{"formula": "CuRh₂La₂Ge₃", "sg": "Amm2", "xc": "r²SCAN", "imaginary part of the dielectric constant due to interband transitions at 0.5 eV": 37, "imaginary part of the dielectric constant due to interband transitions at 0.75 eV": 25, "imaginary part of the dielectric constant due to interband transitions at 1 eV": 23, "imaginary part of the dielectric constant due to interband transitions at 1.25 eV": 22, "imaginary part of the dielectric constant due to interband transitions at 1.5 eV": 17, "imaginary part of the dielectric constant due to interband transitions at 2 eV": 15}
{"formula": "Rh₅VTi₆", "sg": "Cmmm", "xc": "r²SCAN", "imaginary part of the dielectric constant due to interband transitions at 3 eV": 16, "imaginary part of the dielectric constant due to interband transitions at 5 eV": 12}
{"formula": "Ga₄Pd₄La₃", "sg": "Immm", "xc": "r²SCAN", "imaginary part of the dielectric constant due to interband transitions at 3 eV": 7.5, "imaginary part of the dielectric constant due to interband transitions at 5 eV": 6.9}
{"formula": "Sn₂Sc₆Sb", "sg": "P6̄2m", "xc": "r²SCAN", "imaginary part of the dielectric constant due to interband transitions at 0.5 eV": 24, "imaginary part of the dielectric constant due to interband transitions at 0.75 eV": 24, "imaginary part of the dielectric constant due to interband transitions at 1 eV": 18, "imaginary part of the dielectric constant due to interband transitions at 1.25 eV": 19, "imaginary part of the dielectric constant due to interband transitions at 1.5 eV": 20, "imaginary part of the dielectric constant due to interband transitions at 2 eV": 16}
{"formula": "B2 IrLu", "xc": "r²SCAN", "imaginary part of the dielectric constant due to interband transitions at 3 eV": 4.9, "imaginary part of the dielectric constant due to interband transitions at 5 eV": 15}
{"formula": "NiZnTe", "sg": "R3m", "xc": "r2SCAN+rVV10", "imaginary part of the dielectric constant due to interband transitions at 0.5 eV": 21, "imaginary part of the dielectric constant due to interband transitions at 0.75 eV": 22, "imaginary part of the dielectric constant due to interband transitions at 1 eV": 7.8, "imaginary part of the dielectric constant due to interband transitions at 1.25 eV": 4.3, "imaginary part of the dielectric constant due to interband transitions at 1.5 eV": 9.4, "imaginary part of the dielectric constant due to interband transitions at 2 eV": 13}
{"formula": "Ga₂ZnPt₉", "sg": "P4/mmm", "xc": "r²SCAN", "imaginary part of the dielectric constant due to interband transitions at 0.5 eV": 35, "imaginary part of the dielectric constant due to interband transitions at 0.75 eV": 28, "imaginary part of the dielectric constant due to interband transitions at 1 eV": 29, "imaginary part of the dielectric constant due to interband transitions at 1.25 eV": 27, "imaginary part of the dielectric constant due to interband transitions at 1.5 eV": 24, "imaginary part of the dielectric constant due to interband transitions at 2 eV": 37}
{"formula": "Ag₅AsO₆", "sg": "C2/m", "xc": "r²SCAN", "imaginary part of the dielectric constant due to interband transitions at 0.5 eV": 39, "imaginary part of the dielectric constant due to interband transitions at 0.75 eV": 20, "imaginary part of the dielectric constant due to interband transitions at 1 eV": 9.6, "imaginary part of the dielectric constant due to interband transitions at 1.25 eV": 5.9, "imaginary part of the dielectric constant due to interband transitions at 1.5 eV": 4.1, "imaginary part of the dielectric constant due to interband transitions at 2 eV": 2.7}